Computed values

Within r2SCAN+rVV10, GaN(10-10), with one OH on each top Ga and one H on each top N, after adsorbing 1.0 HCl per nm² (0.99 nm² cell) (remark: a rebuilt layer, which a real surface needn't reach; from a provisional projection) is found to have a mean Cl-Ga ICOHP (added Cl bonded to 1 Ga) of -6.66 eV and a mean Cl-Ga bond order ICOBI (added Cl bonded to 1 Ga) of 0.82.